Computed values

Crystal & Symmetry & System & Method & Remark & Result \\
\hline
wurtzite GaN & P63mc & Mg on Ga's site next to Mg on Ga's site, charge -1, spin 1/2, about Cs symmetry, nucleus: Ga with 4 N at 1.93 to 1.96 Å, 4.96 Å from the atom with the most spin, mean of 2 alike & HSE06 & the isotropic part lacks core polarization & A_iso(⁶⁹Ga) -7.21 MHz; axial hyperfine coupling constant b of ⁶⁹Ga (with A∥ = a + 2b) 1.44 MHz \\
ZrSiO₄ & I4₁/amd, #141 & F–F defect pair (FO–FO), charge +1, spin 1/2, about C2 symmetry, nucleus: Si with 4 O at 1.61 to 1.63 Å, 3.6 Å from the atom with the most spin, mean of 2 alike & HSE06 & this charge is never the stable one & local spin population from Voronoi analysis 0.005 electrons; PAW-sphere p spin population of the atom 0.002 electrons; d-orbital spin population in the atom's PAW sphere 0.002 electrons \\
non-crystalline In–Ga–Zn oxide with [In]:[Ga]:[Zn] = 3:1:1 & - & In atom (bonded to 6 O at 2.13 to 2.26 Å), defect-free, quenched sample 6 & r2SCAN & such values missed their lab check, which had only other elements; a learned potential made the glass & indium-115 quadrupolar coupling C_Q 130 MHz; electric-field-gradient (EFG) asymmetry η 0.46 \\
CHF₃ adsorbed on hydroxylated β-Ga₂O₃(010) with 5.8 terminal OH and 5.8 bridging OH per nm² & - & coverage 0.73 per nm², intact & r2SCAN+rVV10 & not checked against measurements & E_slab+ads − E_slab − E_ads,free -0.59 eV \\